formula, functional, ΔE vs. initial structure [eV]
"Si: the Si(001) surface with 1 B, 1 Cl and 3 H added, and 1 Si removed, structure 7ce710", PBEsol, -0.13
"HfO2: monoclinic HfO2 with 1 O and 4 H added, in charge state +2, structure b5cf66", PBEsol, -0.16